DFT results

W (space group Pm3̄n, no. 223), dissolved Si / r2SCAN meta-GGA (remark: this method missed its lab check on differences between solutes) / equilibrium activation energy of diffusion by vacancies, from its most stable site 6.28 eV
Ru (space group P63/mmc), dissolved Sc / PBEsol on r2SCAN geometries (remark: the same calculation in r2SCAN missed its lab check on differences between solutes) / equilibrium activation energy of diffusion by vacancies, from its most stable site 4.98 eV